First-principles data

formula; symmetry; case; theory; remark; result
amorphous AlF₃; -; top Al atom (originally bonded to 5 F) carrying 2 py (py = pyridine), 1.39 nm² supercell; r2SCAN+rVV10; "a state may be metastable; one site of one small amorphous model"; "Bader charge of the Al atom 2.62 e; total Bader charge on the ligands 0.14 e; outward movement of the Al atom 0.04 Å; shortest Al–surface bond length 1.77 Å; number of bonds still linking the Al atom to the surface 4"
Ni₂Al₃; P-3m1; vacancy-mediated Au diffusion, substitutional on the Ni site, paired with V_Ni; r2SCAN meta-GGA; not checked against measurements; solute–vacancy binding energy (positive = attractive) 0.14 eV
NH₂NH on EtCp-precovered Ru(10-15) (1.8 EtCp/nm²); -; supercell area of 1.69 nm²; RPBE//rev-vdW-DF2; the same calculation in rev-vdW-DF2 missed its lab check on clean surfaces; formation energy relative to NH₃(g) and H₂(g) 1.42 eV
amorphous In-Ga oxide (In:Ga = 1:1); -; "In atom (bonded to 5 O; to 6 O without the defect; 3.68 Å from the defect) at interstitial H (charge -1; as a hydroxyl; nearest metals In at 2.4 Å, Ga at 2.4 Å, Ga at 2.5 Å, Ga at 2.8 Å and Ga at 3.1 Å)"; r2SCAN meta-GGA; "not checked against measurements; a learned potential made the glass; it may ionize in a larger cell; metals trap two of the electrons, and in HSE06 such forms are almost never as stable as charge +1; without the cell's charged background, about 0.2 eV higher per unit of positive charge; with the core hole its sign may differ"; "In 1s XPS binding energy shift (initial-state approximation) referenced to the mean of all In sites in the defect-free film -0.01 eV; initial-state contribution to the In 1s binding energy shift, referenced to the same atom with no defect present 0.38 eV"
indium zinc oxide (amorphous, 1 In per 2 Zn); -; "hydroxyl's O at interstitial H (charge -1; with two electrons trapped on metals)"; r2SCAN ΔSCF; "a learned potential made the glass; without the cell's charged background, about 0.2 eV higher per unit of positive charge; most sites may ionize in a larger cell; most sites include a lasting rearrangement of the glass; most sites are probably less stable than at charge +1"; "O 1s XPS binding-energy shift from the element's mean in the defect-free film (29-site average) 1.31 eV; minimum ΔEB(O 1s) over 29 sites, referenced to the mean for O in the defect-free film 0.55 eV; highest O 1s core-level shift among 29 sites, relative to the mean O 1s binding energy of the defect-free film 2.10 eV; mean O 1s binding-energy shift of the 5 sites coordinated by 2 In and 1 Zn, referenced to the mean for O in the defect-free film 1.15 eV; mean O 1s binding-energy shift of the 4 sites coordinated by 1 In and 1 Zn, referenced to the mean for O in the defect-free film 1.06 eV; mean O 1s binding-energy shift of the 8 sites coordinated by 1 In and 2 Zn, referenced to the mean for O in the defect-free film 1.43 eV"
Ga dangling bond with three N back-bonds where Zn replaces the Ga, near the SiO₂/Al₀.₂₅Ga₀.₇₅N interface on the polar faces; -; 0.6 Å inside Al₀.₂₅Ga₀.₇₅N from interface 1, where its (0001) metal face meets SiO₂; HSE06 hybrid DFT; "one site in one model; shallow levels aren't counted"; charge state stable throughout the band gap of Al₀.₂₅Ga₀.₇₅N 0.00 e
InAl₃P₄; P-43m; Nb_Al, atomically ordered alloy; HSE06 hybrid DFT; -; "shortest Nb–P separation, defect charge -1 2.48 Å; Δr(Nb) from the lattice site, q = -1 0.01 Å"
Ti–N bond scission in Ti(OH)₃-NH₂ (oxidized Ti nitride surface cluster) by aqueous H₂O₂ with retention of the O–O bond; -; with 3 extra explicit water molecules and 1 M etchant, route where the new group first attaches to the metal; ωB97M-V/SMD//B3LYP-D4; "this method missed its lab check; the metal has fewer neighbors than in many solids, so may react far more easily than its film; the metal may hold too few waters; ωB97M-V's barriers on metals are below measured ones"; "Gibbs free energy barrier at 25 °C (largest rise from the reactants or any preceding minimum) 41.1 kJ/mol; base-10 logarithm of the per-bond Eyring rate in s⁻¹ at 25 °C and an etchant concentration of 1 mol L⁻¹ 5.6"